First-principles data

* adsorbed HCOOH on a bare monoclinic HfO₂ (-111) surface, coverage 0.76 per nm², reacted: split into CHO2 (on Hf) and H (on O), 1 O-H bond opened: rev-vdW-DF2//r2SCAN+rVV10 (remark: other products may be lower) reactive adsorption energy E_ads vs. gas-phase adsorbate (more negative = stronger binding) -2.54 eV
* Si(nPr)Cl3 adsorbed on Mo(110), with half a layer of O in threefold hollows (2×1), coverage 0.89 per nm², reacted: split into SiC3H7Cl2 (on O) and Cl (on Mo), 1 Si-Cl bond opened: vdW-DF2 (remark: not checked against measurements; other products may be lower) reactive adsorption energy E_ads vs. gas-phase adsorbate (more negative = stronger binding) -1.63 eV
* MeCHO adsorbed on Si(100)-(2×1), with one Cl on each dimer atom, coverage 0.85 per nm², reacted: its O on 1 Si, 1 of its C on 1 Si, inserted into a surface bond, and in the surface 1 Si-Si bond opened: r2SCAN+rVV10 (remark: not checked against measurements; other products may be lower) reactive adsorption energy E_ads vs. gas-phase adsorbate (more negative = stronger binding) -1.10 eV
* HCl over fluorinated c-In₂O₃(111) (bixbyite, 3.4 F_br per nm²), coverage 0.56 per nm², reacted: split into Cl (on In) and H (on O), 1 Cl-H bond opened: RPBE-D3//r2SCAN+rVV10 (remark: not checked against measurements; other products may be lower) reactive adsorption energy E_ads vs. gas-phase adsorbate (more negative = stronger binding) -1.36 eV
* COS on clean RuAl(110), coverage 1.00 per nm², reacted: split into CO (on Ru) and S (on Al and Ru), 1 S-C bond opened: vdW-DF2 (remark: the same calculation in r2SCAN+rVV10 missed its lab check; other products may be lower) reactive adsorption energy E_ads vs. gas-phase adsorbate (more negative = stronger binding) -3.13 eV
* clean beta-phase Ga₂O₃(010) substrate after GaCl₃ adsorption, coverage 0.73 per nm², reacted: split into GaCl2 (on Ga and O) and Cl (on Ga), 1 Ga-Cl bond opened: RPBE-D3//r2SCAN+rVV10 (remark: not checked against measurements; counts from the monomer, though the vapour can be largely dimers; the surface is metastable, as it has a lower form; other products may be lower) reactive adsorption energy E_ads vs. gas-phase adsorbate (more negative = stronger binding) -3.13 eV
* C₂H₂ adsorbed on hydroxylated α-cristobalite SiO₂(101) with 4.9 single Si–OH groups per nm², coverage 0.61 per nm², reacted: C2H3O (with OH from the surface, on Si): HSE06-D3//r2SCAN+rVV10 (remark: the same calculation in r2SCAN+rVV10 missed its lab check; other products may be lower) reactive adsorption energy E_ads vs. gas-phase adsorbate (more negative = stronger binding) -0.92 eV
* XeF2 adsorbed on Si0.5Ge0.5(100), with OH on each dimer's Si and H on its Ge, on alternate sides of the row, coverage 0.82 per nm², reacted: split into Xe (unbound), F (on Ge) and F (on Si), 2 Xe-F bonds opened: ωB97M-V//r2SCAN+rVV10 (remark: not checked against measurements; one random arrangement of the alloy; other products may be lower) reactive adsorption energy E_ads vs. gas-phase adsorbate (more negative = stronger binding) -6.93 eV
* SiMeCl3 adsorbed on bare anatase TiO2(101), coverage 0.86 per nm², reacted: split into SiCH3Cl2 (on O and Ti) and Cl (on Ti), 1 Si-Cl bond opened: ωB97M-V//r2SCAN+rVV10 (remark: not checked against measurements; other products may be lower) reactive adsorption energy E_ads vs. gas-phase adsorbate (more negative = stronger binding) -1.81 eV
* β-Si₃N₄(0001) surface bearing 6.0 OH and 6.0 NH per nm², with adsorbed XeF₂, coverage 0.67 per nm², reacted: split into Xe (unbound), F (on Si) and F (unbound), 2 Xe-F bonds opened: RPBE-D3//r2SCAN+rVV10 (remark: not checked against measurements; the surface is metastable, as it has a lower form; other products may be lower) reactive adsorption energy E_ads vs. gas-phase adsorbate (more negative = stronger binding) -1.44 eV
* HfCl4 adsorbed on bare α-Al2O3(0001), coverage 0.73 per nm², reacted: split into HfCl3 (on Al and O) and Cl (on Al), 1 Hf-Cl bond opened: r2SCAN+rVV10 (remark: not checked against measurements; other products may be lower) reactive adsorption energy E_ads vs. gas-phase adsorbate (more negative = stronger binding) -4.51 eV
* SiH(NMe2)3 adsorbed on bare Cu2O(111), coverage 0.81 per nm², reacted: split into SiC6H18N3 (on Cu and O) and OH (with O from the surface, unbound), 1 Si-H bond opened: ωB97M-V//r2SCAN+rVV10 (remark: not checked against measurements; other products may be lower) reactive adsorption energy E_ads vs. gas-phase adsorbate (more negative = stronger binding) -2.57 eV
* GaEt3 adsorbed on bare TiN(111), ending in Ti, coverage 1.08 per nm², reacted: split into GaC2H5 (on Ti), 2 × C2H2 (on Ti) and 6 × H (on Ti), 2 Ga-C and 6 C-H bonds opened: vdW-DF2 (remark: the same calculation in r2SCAN+rVV10 missed its lab check; other products may be lower) reactive adsorption energy E_ads vs. gas-phase adsorbate (more negative = stronger binding) -9.49 eV
* SiCl₄ on an initially clean, non-crystalline InGaZnO₄ surface, coverage 0.86 per nm², reacted: split into SiCl3 (on O and Zn) and Cl (on Ga), 1 Si-Cl bond opened: r2SCAN+rVV10 (remark: not checked against measurements; one small patch, and a learned potential made the glass; other products may be lower) reactive adsorption energy E_ads vs. gas-phase adsorbate (more negative = stronger binding) -3.12 eV
* CO2 adsorbed on hydroxylated wurtzite ZnO(10-10), with 3.0 terminal OH, 3.0 bridging OH and 3.0 H2O per nm², coverage 0.75 per nm², reacted: CHO3 (with OH from the surface, on Zn): HSE06-D3//r2SCAN+rVV10 (remark: not checked against measurements; other products may be lower) reactive adsorption energy E_ads vs. gas-phase adsorbate (more negative = stronger binding) -0.67 eV
* Si₂Cl₆ adsorbed on the bare (110) facet of W, coverage 0.88 per nm², reacted: split into SiCl (on W), SiCl2 (on W) and 3 × Cl (on W), 1 Si-Si and 3 Si-Cl bonds opened: rev-vdW-DF2 (remark: the same calculation in r2SCAN+rVV10 missed its lab check; other products may be lower) reactive adsorption energy E_ads vs. gas-phase adsorbate (more negative = stronger binding) -7.30 eV
* AlCl₃ on clean GaN(10-10), coverage 1.01 per nm², reacted: split into AlCl2 (on Ga and N) and Cl (on Ga), 1 Al-Cl bond opened: RPBE-D3//r2SCAN+rVV10 (remark: not checked against measurements; counts from the monomer, though the vapour can be largely dimers; other products may be lower) reactive adsorption energy E_ads vs. gas-phase adsorbate (more negative = stronger binding) -3.18 eV
* H₂O adsorbate on a distorted, bare cubic TaN(100) slab, coverage 0.65 per nm², reacted: split into OH (on Ta) and H (on N), 1 O-H bond opened: rev-vdW-DF2 (remark: the same calculation in r2SCAN+rVV10 missed its lab check; the thin slab distorts; the surface is metastable, as it has a lower form; other products may be lower) reactive adsorption energy E_ads vs. gas-phase adsorbate (more negative = stronger binding) -2.55 eV
* HCl adsorbed on the bare (110) facet of Cu, coverage 0.93 per nm², reacted: split into Cl (on Cu) and H (on Cu), 1 Cl-H bond opened: RPBE (remark: the same calculation in r2SCAN+rVV10 missed its lab check; other products may be lower) reactive adsorption energy E_ads vs. gas-phase adsorbate (more negative = stronger binding) -1.12 eV
* Si₂H₆ on Ge(100)-(2×1) with each dimer atom capped by a single Cl, coverage 0.78 per nm², reacted: split into SiH3Cl (with Cl from the surface, unbound) and SiH3 (on Ge), 1 Si-Si bond opened: ωB97M-V//r2SCAN+rVV10 (remark: not checked against measurements; other products may be lower) reactive adsorption energy E_ads vs. gas-phase adsorbate (more negative = stronger binding) -1.17 eV
* SF6 adsorbed on bare bixbyite Y2O3(111), coverage 0.52 per nm², reacted: split into SF4 (on Y) and 2 × F (on Y), 2 S-F bonds opened: r2SCAN+rVV10 (remark: not checked against measurements; other products may be lower) reactive adsorption energy E_ads vs. gas-phase adsorbate (more negative = stronger binding) -1.75 eV
* XeF₂ on clean NiAl(110), coverage 1.08 per nm², reacted: split into Xe (unbound) and 2 × F (on Al), 2 Xe-F bonds opened: vdW-DF2 (remark: the same calculation in r2SCAN+rVV10 missed its lab check) reactive adsorption energy E_ads vs. gas-phase adsorbate (more negative = stronger binding) -6.33 eV
* W(NtBu)2(NMe2)2 adsorbed on bare Ru(0001), coverage 0.63 per nm², reacted: split into WC10H24N3 (on Ru) and C2H6N (on Ru), 1 W-N bond opened: rev-vdW-DF2 (remark: the same calculation in r2SCAN+rVV10 missed its lab check; other products may be lower) reactive adsorption energy E_ads vs. gas-phase adsorbate (more negative = stronger binding) -3.38 eV
* AlMe2Cl adsorbed on the bare Ta(110) surface, coverage 0.81 per nm², reacted: split into AlC2H5 (on Ta), H (on Ta) and Cl (on Ta), 1 Al-Cl and 1 C-H bonds opened: r2SCAN+rVV10 (remark: this method missed its lab check; counts from the monomer, though the vapour can be largely dimers; other products may be lower) reactive adsorption energy E_ads vs. gas-phase adsorbate (more negative = stronger binding) -4.14 eV